First-principles data

WMoSTe3 [Pmc2_1], atomically thin sheet, 2 ML | PBEsol (remark: doubtful) | ionization potential: 4.31 eV
KSbO3 [R-3], (10-11) surface plane, film thickness 4.5 Å | PBEsol+D3 | ionization potential: 5.31 eV
Si2CGe [P3m1], (11-20) surface plane, film thickness 7.0 Å | optB88-vdW | ionization potential: 4.76 eV
ordered GaP0.5As0.5 [Pmc2_1], (110) surface plane, film thickness 6.9 Å | HSE06@PBE | ionization potential: 5.55 eV
Hf3SeS4Te, atomically thin sheet | PBE | ionization potential: 5.75 eV
Be2BiI [P3m1], (11-20) surface plane, film thickness 6.2 Å | PBEsol (remark: doubtful: the cells may differ in a second way, such as a distortion that only some of them made, so their differences needn't come from the stated change) | ionization potential: 4.21 eV
CuTaS3 [Pnma], (001) surface, 17.5 Å film | PBEsol | ionization potential: 5.53 eV
AlB3N4, atomically thin sheet | LDA | ionization potential: 5.86 eV
SnBiSbTe4 [R3m], atomically thin sheet, 2 ML | HSEsol (remark: doubtful) | ionization potential: 5.19 eV
BiSb3Se2Te4 [Cm], (010) surface plane, film thickness 4.2 Å | PBE+D3(BJ) | ionization potential: 4.73 eV
BiSbO2Br2, sheet | rSCAN | ionization potential: 7.06 eV
MgScSe2I [I-4m2], (100) surface plane, film thickness 4.3 Å | PBEsol | ionization potential: 5.19 eV
MgZn2O3 [Imm2], (010) surface plane, film thickness 9.7 Å | HSE06@PBE | ionization potential: 7.60 eV
LiNbO3-type MgSiO3, (11-20) surface plane, film thickness 4.8 Å | PBEsol+D3(BJ) | ionization potential: 6.23 eV
orthorhombic tridymite (SiO2) [C2221], (110) surface, 4.4 Å film | PBEsol | ionization potential: 8.37 eV; vs expt.: SiO2 (amorphous): ionisation energy = 9.4 eV
fluorite CdF2, (110) surface plane, film thickness 15.2 Å | LDA | ionization potential: 7.77 eV; vs expt.: CdF2 (Fm-3m): ionisation energy = 11.7 eV (photoemission threshold, UPS)
InGa5Se3Te2S, atomically thin sheet | WC (remark: doubtful) | ionization potential: 5.41 eV
Sn2SiGeS8, atomically thin sheet | PBE | ionization potential: 6.45 eV
matlockite (PbFCl), (100) surface plane, film thickness 8.1 Å | PBEsol | ionization potential: 6.72 eV
ZrWN2O2 [Pc], (010) surface plane, film thickness 15.3 Å | PBE | ionization potential: 6.60 eV
Pt3S2Se4, atomically thin sheet | WC | ionization potential: 5.85 eV
In2GaS3, atomically thin sheet | HSE06@PBE | ionization potential: 6.87 eV
wurtzite AlN [P63mc], (10-10) surface, 13.5 Å film | SCAN | ionization potential: 5.88 eV; vs expt.: AlN (P63mc): ionisation energy = 9.5 eV (air-exposed epitaxial film, unchanged after sputter and anneal, synchrotron ARUPS)
wurtzite BP [P6_3mc], (10-10) surface plane, film thickness 13.8 Å | SCAN | ionization potential: 5.20 eV
NaCl-type MgSe, (001) surface plane, film thickness 8.2 Å | PBEsol | ionization potential: 5.39 eV
ordered AlTe0.5S0.5, atomically thin sheet | HSE06@PBE (remark: doubtful) | ionization potential: 5.35 eV
Sr2OS [R-3m], (11-20) surface plane, film thickness 7.8 Å | PBE0@PBE | ionization potential: 5.31 eV
In3NPAs [P3m1], (11-20) surface, 8.1 Å film | PBE | ionization potential: 5.05 eV
wurtzite SiGe [P63mc], (11-20) surface, 11.9 Å film, hydrogen-capped | PBE | ionization potential: 4.53 eV
rhombohedral Bi2Te3, atomically thin sheet, 1 ML | PBEsol+D3(BJ) | ionization potential: 5.42 eV; vs expt.: Bi2Te3 (R-3m): ionisation energy = 5.3 eV (photoemission threshold)
ordered RbBr0.5I0.5 [P4/mmm], (110) surface plane, film thickness 10.6 Å | PBEsol | ionization potential: 5.72 eV
beta-CsCl, (001) surface plane, film thickness 14.2 Å | r²SCAN | ionization potential: 6.06 eV; vs expt.: CsCl (Pm-3m): ionisation energy = 7.71 eV (photoelectric threshold)